SrMgZnGe2 (space group I-4m2) was studied in DFT (PBEsol), where its calculated band-gap energy equals 0.00 eV. Within DFT (LDA), Nb4NiPdS8 (space group P-1) is found to have an average DOS within approximately ±0.4 eV of the Fermi level of 0.611 states/eV per atom. An Al-on-Zn substitution in Zn3Rh2Y (space group #191) (substitution level 1/18) was studied in hybrid DFT (HSE06), where its substitutional energy equals -0.86 eV. A neutral Ni vacancy (site 2 of 3) in Fe4RhNi3 (space group Pmma) (32-atom cell) was studied in DFT (PBEsol), where its average DOS within approximately ±0.4 eV of the Fermi level equals 1.153 states/eV per atom, its spin polarization near E_F equals -15.75 %, its net μ_spin per cell equals 49.98 μB and its largest local magnetic moment (spin contribution) equals 2.665 μB. Within DFT (PBEsol), CuPbF4 (space group #12) is found to have a length of lattice vector a of 6.043 angstrom, a length of lattice vector b of 5.740 angstrom, a lattice parameter c of 5.408 angstrom, a ρ of 6.326 g/cc, a mean nearest-neighbour distance of 1.992 angstrom and a conventional unit cell angle β of 104.0 deg. Within DFT (r2SCAN), ZnSr2Ba (space group #99) is found to have an average DOS within approximately ±0.2 eV of the Fermi level of 1.040 states/eV per atom. WV2B6 (space group #191) was studied in PBEsol+DMFT, where its max. long-lived d moment (PM state) equals 0.225 μB and its largest instantaneous d-shell magnetic moment equals 1.794 μB. InTa3 (space group #223) was studied in DFT (r2SCAN), where its length of lattice vector a equals 5.298 angstrom.